formula; case; theory; product-state bond length of the newly formed P–Si bond [Å]; product-state bond length of the newly formed H–Si bond [Å]
clean silicon (001) 2×1 surface under an equibiaxial in-plane strain of +3.0%; reaction PH3(g) → PH2* + H* (dissociative adsorption) at the two atoms of one dimer (bare Si and bare Si), slab model with a 2.51 nm² lateral cell; r2SCAN+rVV10; 2.27; 1.49